Within r2SCAN, quasi-harmonic to first order, MgZr2O5 (Cmcm) is found to have an average linear CTE at 300 K (r2SCAN) of 5.9 ×10⁻⁶ K⁻¹, a mean linear CTE (300–1000 K, r2SCAN) of 7.3 ×10⁻⁶ K⁻¹, a r2SCAN-calculated mean Grüneisen constant at 300 K of 1.14, a (∂P/∂T)_V at 300 K (r2SCAN) of 2.66 MPa/K, a coefficient of thermal expansion α<sub>a</sub> in the a direction at 300 K calculated with r2SCAN of 4.4 ×10⁻⁶ K⁻¹ and a r2SCAN b-axis CTE at 300 K of 4.9 ×10⁻⁶ K⁻¹. Within r2SCAN, quasi-harmonic to first order, TaW3 (Immm) is found to have an average linear CTE at 300 K (r2SCAN) of 4.6 ×10⁻⁶ K⁻¹, a mean linear CTE (300–1000 K, r2SCAN) of 4.8 ×10⁻⁶ K⁻¹, a r2SCAN-calculated mean Grüneisen constant at 300 K of 1.64 and a (∂P/∂T)_V at 300 K (r2SCAN) of 3.99 MPa/K.